Computed values

MgN2Si(110) surface (space group Pmc2_1, orthorhombic) by r²SCAN → surface formation energy 1.78 J/m²
MgO6Sr2Te(111) surface (space group C2/m, monoclinic) by r²SCAN → surface formation energy 1.47 J/m²
FeCr2Te4 (space group C2/m), (100) surface by r²SCAN → surface formation energy 0.36 J/m²
AsNaS2Sc2(0001) surface (space group R3m, rhombohedral) by r²SCAN → surface formation energy 0.63 J/m²
barium magnesium bismuth antimonide BaMg2BiSb (space group Pnma, orthorhombic), (201) surface by r²SCAN → surface formation energy 0.55 J/m²
Ni5SiTe2(001) surface (space group I4/mmm, tetragonal), spin polarization neglected by r2SCAN+rVV10 → surface formation energy 0.24 J/m²
titanium molybdenum nitride Ti7MoN8 (space group R3m, rhombohedral), (01-12) surface by r²SCAN → surface formation energy 1.41 J/m²
YTcRu (space group Imma), (011) surface by r²SCAN → surface formation energy 1.82 J/m²
Al4Li2N8NbV(10-3) surface (space group P2_1, monoclinic) by r²SCAN (remark: perhaps lowered by a distortion) → surface formation energy 1.87 J/m²
Cs2RbAg (space group P21/m), (10-2) surface by r²SCAN (remark: perhaps lowered by a distortion) → surface formation energy 0.08 J/m²
wurtzite MgS (space group P63mc), (10-10) surface by r²SCAN → surface formation energy 0.64 J/m²
SiTe2O8 (space group P21), (001) surface by r²SCAN (remark: perhaps lowered by a distortion) → surface formation energy 0.89 J/m²